Simulation summary

[DFT (PBEsol)] Hf2N3Nb (I4/mmm, no. 139), -1.2% strain applied along the [001] axis: density of states within about 0.2 eV of the Fermi level = 0.349 states/eV per atom, energy relative to the unstrained cell = 3.141 meV/atom, uniaxial stress, positive in tension = -7.655 GPa